DFT results

| Compound | Symmetry | Functional | Result |
|---|---|---|---|
| Pa₃Cu₂Si₄ | C2/m | DFT-r2SCAN | resistivity times mean free path along worst axis 35.4 ×10⁻¹⁶ Ω m²; spin polarisation of current -18 % |
| MnC₄H₄O₄·4H₂O | P-1 | r²SCAN+U+rVV10 shifted to the HSE06 gap | refractive index at 589 nm (at 50° from b) 1.51; refractive index at 589 nm (at 53° from b) 1.60; refractive index at 589 nm (at 28° from c) 1.67 |
| Rb₂Cu₂ScS₄ | C2/m | DFT-r2SCAN | interband ε2 (0.5 eV) 9.1; interband ε2 (0.75 eV) 5.9; interband ε2 (1 eV) 1.0; interband ε2 (1.25 eV) 0.65; interband ε2 (1.5 eV) 0.21; interband ε2 (2 eV) 1.5 |
| Hf₅ZnIn₃ | P6₃/mcm | DFT-r2SCAN | volume 21 Å³ per atom |
| (H₃O)Br·3H₂O | P2₁ | r²SCAN+rVV10 | computed least direct gap 4.92 eV |
| NaTl₃In₄I₈ | R-3m | r²SCAN+rVV10 | formation energy -0.7 eV per atom |
| Pb4Hf2Sb2O13 | Imm2 | DFT-r2SCAN | nearest neighbours (Sb–O) 1.97 Å; nearest neighbours (Hf–O) 2.04 Å; nearest neighbours (Pb–O) 2.30 Å |
| Ni₂FeGe | P4/mmm | r²SCAN + spin-orbit coupling | magnetic anisotropy constant 1.38 MJ/m³; magnetic anisotropy energy 0.40 meV per magnetic atom |
| NaLiNiH₄ | I4mm | DFT-r2SCAN | magnetic moment 0.0 μB per atom |
| Hf₃TeCl₇ | Cm | r²SCAN+rVV10 | electron effective mass 2.40 electron masses |
| Ba₂SrUO₆ | Fm-3m | DFT-HSE06 | computed band gap 4.2 eV |
| Ca₂FeWO₆ | P-1 | r²SCAN+U | field gradient Vzz (Ca) -2.81 ×10²¹ V/m²; field gradient's asymmetry (Ca) 0.63; quadrupole coupling size (Ca) 2.78 MHz; highest NQR line (Ca) 0.570 MHz; field gradient Vzz (Fe) 15.6 ×10²¹ V/m²; field gradient's asymmetry (Fe) 0.37 |